DFT results

Within rev-vdW-DF2//r²SCAN+rVV10, the reaction C6H11O* + H* → C6H12O at a full inhibitor layer of 3-hexyne (bound by hexyne + H* → C6H11*; 2.7 per nm²) on amorphous WO3 with 4.1 OH/nm² (model of the native oxide on W) (slab cell with a surface area of 1.46 nm²) (remark: r2SCAN+rVV10 missed its lab check on layers' densities and losses; one patch of a glass that a learned potential made) is found to have an activation barrier of 1.74 eV, a reaction energy ΔE, products in the adsorbed state of 0.49 eV, a reaction energy to the separated products of 1.84 eV and an energy of desorption of the volatile product of 1.36 eV. The reaction [C6H6N]* + Ru(EtCp)2 → EtCp* + [C6H6N]Ru(EtCp) (Ru(EtCp)2 = bis(ethylcyclopentadienyl)ruthenium) at a full inhibitor layer of aniline (bound by aniline + OH* → C6H6N* + H2O; 3.3 per nm²) on hydroxylated hexagonal La2O3(0001) slab with a surface OH concentration of 10.0 nm⁻² (slab cell with a surface area of 1.20 nm²) was studied in r²SCAN+rVV10 (remark: not checked against measurements; from a constrained structure, not a true saddle; the slab has a lower form; the surface has many forms, and lower ones may exist), where its saddle-point energy relative to the isolated reactants equals 4.86 eV and its barrier height measured from the adsorbed state equals 5.65 eV. SiH3(NSi2H6) adsorbed on a full inhibitor layer of aniline (bound by aniline → C6H6N* + ½ H2; 5.4 per nm²) on bare Cu(111) (1.48 nm² cell) was studied in transition-state theory on optB88-vdW//r²SCAN+rVV10 (remark: not checked against measurements; with estimated vibrations), where its log10 of the rate coefficient for molecular desorption in s⁻¹ at 150 °C equals 11.5, its log10 of the rate coefficient for molecular desorption in s⁻¹ at 250 °C equals 12.4 and its log10 of the rate coefficient for molecular desorption in s⁻¹ at 350 °C equals 13.0. Within transition-state theory on ωB97M-V//r²SCAN+rVV10, HfCl4 adsorbed on a full inhibitor layer of hexafluoroacetylacetone (enol) (bound by Hhfac + OH* → C5HO2F6* + H2O; 2.5 per nm²), less one molecule per cell, on amorphous HfO2 with 6.7×10¹⁴ OH/cm² (slab cell with a surface area of 1.19 nm²) (remark: not checked against measurements; one patch of a glass that a learned potential made; the reference layer relaxed to a lower form; with estimated vibrations) is found to have an E_a(molecular desorption, 250 °C) in the Arrhenius rate law of 1.77 eV, a log10 of the rate coefficient for molecular desorption in s⁻¹ at 150 °C of -4.0, a log10 of the rate coefficient for molecular desorption in s⁻¹ at 250 °C of 0.1 and a log10 of the rate coefficient for molecular desorption in s⁻¹ at 350 °C of 2.8. The reaction Ru(EtCp)2 → Ru(EtCp)* + EtCp* (Ru(EtCp)2 = bis(ethylcyclopentadienyl)ruthenium) at a full inhibitor layer of (dimethylamino)trimethylsilane (bound by SiMe3(NMe2) → SiC5H14N* + ½ H2; 1.9 per nm²) on pristine Ir(111) (1.59 nm² surface unit cell, gas-phase pressure of 10 Pa) was studied in transition-state theory on optB88-vdW//r²SCAN+rVV10 (remark: not checked against measurements; a higher saddle may lie on the way; from a constrained structure, not a true saddle; the inhibitors move aside, over an unknown barrier; the top may be a constrained point on the way into the layer; with estimated vibrations), where its log k (base 10, k in s⁻¹) for the surface reaction from the adsorbed state at 250 °C equals -13.1. (1,3-cyclohexadiene)(p-cymene)ruthenium adsorbed on a full inhibitor layer of acetic acid (bound by AcOH → C2H3O2* + ½ H2; 5.6 per nm²), less one molecule per cell, on clean TiN (100) facet (1.78 nm² surface unit cell, gas-phase pressure of 10 Pa) was studied in transition-state theory on optB88-vdW//r²SCAN+rVV10 (remark: not checked against measurements; with estimated vibrations), where its log10 θ_mol,eq (fractional, non-reactive) at 250 °C equals -3.7. Within HSE06-D3(BJ)//r²SCAN+rVV10, the reaction O-H* + Ru(tmm)(CO)3 → O-Ru(CO)3(tmm·H)* (Ru(tmm)(CO)3 = tricarbonyl(trimethylenemethane)ruthenium) at a full inhibitor layer of butanethiol (bound by BuSH + OH* → C4H9S* + H2O; 5.7 per nm²), less one molecule per cell, on wurtzite CoO(0001) with 5.7 bridging OH per nm² (a model of native cobalt oxide) (slab cell with a surface area of 1.40 nm²) (remark: not checked against measurements; other bonds change too) is found to have an energy change of reaction from isolated reactants to adsorbed products of 1.04 eV. The reaction O-[C10H23Si]* + MoCl5 → O-MoCl4* + [C10H23Si]Cl at a full inhibitor layer of (dimethylamino)dimethyl(octyl)silane (bound by SiMe2(nOct)(NMe2) + H* → SiC10H23* + C2H7N; 2.8 per nm²) on amorphous SiO2 with 4.1 OH per nm² (1.45 nm² cell, gas at 10 Pa) was studied in transition-state theory on HSE06-D3(BJ)//r²SCAN+rVV10 (remark: not checked against measurements; one patch of a glass that a learned potential made; the slab has a lower form; with estimated vibrations), where its E_a(from adsorbed state, 400 °C) in the Arrhenius rate law equals 2.63 eV, its log k (base 10, k in s⁻¹) for the surface reaction from the adsorbed state at 400 °C equals -7.5, its log10 of the rate constant of the reverse reaction in s⁻¹ at 400 °C equals 4.5 and its base-10 logarithm of the reactive sticking coefficient, 400 °C equals -17.8.